Computed values

compound	symmetry	system	theory	result
La3Si2O8Cl	#15	at 300 K	DFT-r2SCAN	upper cut-off frequency enclosing 50% of the integrated spectral thermal conductivity κ(ω) 62 cm-1; upper cut-off frequency enclosing 90% of the integrated spectral thermal conductivity κ(ω) 414 cm-1
jeremejevite (Al6(BO3)5F3)	-	-	DFT-r2SCAN	formation enthalpy -3.12 eV atom⁻¹